Simulation summary

stannite Ag<sub>2</sub>ZnGeSe<sub>4</sub> | TM (remark: doubtful: it includes the strain energy of another functional's geometry) | energy of formation -0.20 eV/atom
Ge2Sb2S2Te3 [R3m] | rVV10 | energy of formation -0.15 eV/atom
monoclinic CsVSe<sub>2</sub> [C2/c, #15] | PBEsol | energy of formation -0.94 eV/atom
orthorhombic SnGe<sub>2</sub>C<sub>2</sub> [Imm2, #44] | r²SCAN | energy of formation 1.10 eV/atom
triclinic Hf<sub>2</sub>S<sub>4</sub>Br<sub>3</sub>Cl [P1, #1] | SevenNet-0+D3(BJ) (machine-learned potential) | energy of formation -1.42 eV/atom
V2In3 [C2/m] | PBEsol | energy of formation 0.14 eV/atom
Zn2MgSTeSe [C2, no. 5] | PBEsol+D3 (remark: doubtful: it includes the strain energy of another functional's geometry) | energy of formation -0.77 eV/atom
tetragonal ordered Cd<sub>0.8</sub>Zn<sub>0.2</sub>Te [I-4m2, #119] | optB88-vdW | energy of formation -0.41 eV/atom
rhombohedral RbAlC<sub>2</sub>O<sub>6</sub> [R-3, #148] | WC (remark: doubtful: it includes the strain energy of another functional's geometry) | energy of formation -1.99 eV/atom
H$_3$Li$_2$Rb [Immm, #71] | PBEsol | energy of formation -0.33 eV/atom
tetragonal Ti<sub>2</sub>Au [I4/mmm, #139] | LDA | energy of formation -0.39 eV/atom
rhombohedral NaRb<sub>2</sub>TlBr<sub>6</sub> [R-3, #148] | PBEsol | energy of formation -1.35 eV/atom
B2 CoGa [Pm-3m, #221] | MACE-MPA-0 (machine-learned potential) | energy of formation -0.29 eV/atom; vs observed: formation enthalpy -71 kJ/mol (B2)
hexagonal Cd<sub>3</sub>S<sub>2</sub>Te [P6<sub>3</sub>mc, #186] | PBEsol | energy of formation -0.51 eV/atom
trigonal GaSbNP [P3m1, #156] | r²SCAN | energy of formation 0.11 eV/atom
ScGaAl2N4 [Cm] | LDA (remark: doubtful: it includes the strain energy of another functional's geometry) | energy of formation -1.48 eV/atom
Na3InI6 [R-3] | LDA (remark: doubtful: it includes the strain energy of another functional's geometry) | energy of formation -1.22 eV/atom
rhombohedral In<sub>5</sub>Al<sub>2</sub>Sb<sub>7</sub> [R3m, #160] | LDA (remark: doubtful: it includes the strain energy of another functional's geometry) | energy of formation -0.09 eV/atom
Mn2FeSn [F-43m] | TM | energy of formation 0.07 eV/atom
rhombohedral Cd<sub>2</sub>Mn<sub>5</sub>Te<sub>7</sub> [R3m, #160] | r²SCAN (remark: not the ground state) | energy of formation -0.56 eV/atom
cubic TiNiCuAl [F-43m, #216] | r²SCAN+rVV10 | energy of formation -0.51 eV/atom
PbSi4O9 [C2] | WC (remark: doubtful: it includes the strain energy of another functional's geometry) | energy of formation -2.51 eV/atom
orthorhombic Mg<sub>5</sub>CdTe<sub>3</sub>Se<sub>3</sub> [Pmm2, #25] | PBEsol+D3(BJ) | energy of formation -0.91 eV/atom
NaAg2ScCl6 [R-3] | r²SCAN | energy of formation -1.65 eV/atom
monoclinic In<sub>3</sub>GaAlP<sub>5</sub> [Cm, #8] | HSE06 | energy of formation -0.44 eV/atom
tetragonal CsKRb<sub>2</sub>Mg<sub>4</sub>Bi<sub>4</sub> [I4mm, #107] | vdW-DF2 | energy of formation -0.54 eV/atom
monoclinic Ti<sub>2</sub>HgIBr<sub>3</sub> [Cm, #8] | revTPSS (remark: doubtful: it includes the strain energy of another functional's geometry) | energy of formation -0.95 eV/atom
tetragonal MoTi<sub>3</sub>C<sub>4</sub> [I4/mmm, #139] | r²SCAN | energy of formation -0.84 eV/atom
B19 AuCd | BEEF-vdW (remark: doubtful: it relaxed to a cell whose proportions differ from the given one's by over 8%) | energy of formation -0.17 eV/atom; vs observed: AuCd (phase not stated): formation enthalpy -9.28 kcal/mol, or -0.201 eV/atom (298.15 K)
trigonal SrSn<sub>2</sub>S<sub>3</sub> [P-3m1, #164] | PBEsol | energy of formation -0.99 eV/atom
HgZn8 [I4/mmm] | MACE-MPA-0 (machine-learned potential) | energy of formation 0.06 eV/atom
tetragonal Li<sub>2</sub>AlBS<sub>4</sub> [I-4, #82] | PBEsol | energy of formation -1.05 eV/atom